{"formula": "triclinic C10H10N4", "sg": "P-1", "xc": "HSE06", "calculated bandgap [eV]": 3.67}
{"formula": "monoclinic TiVTe4", "sg": "C2/m", "xc": "r2SCAN+rVV10", "Te 5p orbital occupancy per atom": 4.3, "EF-referenced center of mass of the occupied Te 5p partial DOS [eV]": -2.75}
{"formula": "monoclinic Sr2In2Bi2P", "sg": "C2/m", "xc": "r2SCAN+rVV10", "principal EFG component Vzz at the Sr site [×10²¹ V/m²]": 1.35, "ηQ(Sr)": 0.68, "absolute value of the nuclear quadrupole coupling constant of strontium [MHz]": 9.96, "position of the highest-frequency peak in the strontium NQR spectrum [MHz]": 1.60, "principal EFG component Vzz at the In site [×10²¹ V/m²]": -4.58, "ηQ(In)": 0.03}
{"formula": "orthorhombic ZnScGaO4", "sg": "Imma", "xc": "r²SCAN", "average electron effective mass [m0]": 0.32}
{"formula": "monoclinic Ti3Ta2C4", "sg": "C2/m", "xc": "r²SCAN", "imaginary part of the dielectric constant due to interband transitions at 0.5 eV": 48, "imaginary part of the dielectric constant due to interband transitions at 0.75 eV": 31, "imaginary part of the dielectric constant due to interband transitions at 1 eV": 28, "imaginary part of the dielectric constant due to interband transitions at 1.25 eV": 23, "imaginary part of the dielectric constant due to interband transitions at 1.5 eV": 20, "imaginary part of the dielectric constant due to interband transitions at 2 eV": 21}
{"formula": "YBiRuO6", "sg": "P-31c", "xc": "r²SCAN", "stiffness matrix element C11 [GPa]": 224, "stiffness matrix element C12 [GPa]": 89.1, "stiffness matrix element C13 [GPa]": 73.6, "stiffness matrix element C33 [GPa]": 108, "stiffness matrix element C44 [GPa]": 80.9, "stiffness matrix element C15 [GPa]": 6.1}
{"formula": "Cs3TiOF5", "sg": "I4mm", "xc": "r2SCAN + SOC", "bandgap (r2SCAN, SOC included) [eV]": 4.61}
{"formula": "RhTi2Se6", "sg": "C2/m", "xc": "r2SCAN+rVV10", "stiffness matrix element C46 [GPa]": 10.2}
{"formula": "Y2Cu4Ga3Sn", "sg": "P-4m2", "xc": "r²SCAN", "Drude plasma frequency [eV]": 5.49, "square root of the mean-square Fermi velocity [×10⁵ m/s]": 7.09, "resistivity–mean free path product (ρλ) [×10⁻¹⁶ Ω m²]": 12.1, "smallest principal plasma frequency [eV]": 4.71, "largest intraband plasma frequency [eV]": 5.84, "product of resistivity and electron mean free path along the most favourable axis [×10⁻¹⁶ Ω m²]": 10.7}
{"formula": "orthorhombic TiV2Ga", "sg": "Ama2", "xc": "r²SCAN", "Ga 4p orbital occupancy per atom": 2.8, "EF-referenced center of mass of the occupied Ga 4p partial DOS [eV]": -2.72}
{"formula": "La2RhAu3", "sg": "Pmm2", "xc": "r²SCAN", "DOS at the Fermi level [per eV per atom]": 0.54}
{"formula": "trigonal Ba3ZrTi2O9", "sg": "P-3m1", "xc": "r²SCAN", "absolute value of the nuclear quadrupole coupling constant of titanium [MHz]": 0.605, "position of the highest-frequency peak in the titanium NQR spectrum [MHz]": 0.130}
{"formula": "monoclinic CuInMo2O8", "sg": "C2/c", "xc": "HSE06", "calculated direct band gap [eV]": 1.30, "calculated Eg (with SOC) [eV]": 1.19}
{"formula": "monoclinic LaAg3In2", "sg": "C2/m", "xc": "r²SCAN", "principal EFG component Vzz at the La site [×10²¹ V/m²]": -3.38, "ηQ(La)": 0.74, "absolute value of the nuclear quadrupole coupling constant of lanthanum [MHz]": 16.8, "position of the highest-frequency peak in the lanthanum NQR spectrum [MHz]": 3.40}
{"formula": "tetragonal Hf3Re2Zn", "sg": "P4/mmm", "xc": "r²SCAN", "absolute value of the nuclear quadrupole coupling constant of zinc [MHz]": 3.76, "position of the highest-frequency peak in the zinc NQR spectrum [MHz]": 1.13}
{"formula": "YCuSe2", "sg": "C2/m", "xc": "r²SCAN", "average electron effective mass [m0]": 0.95}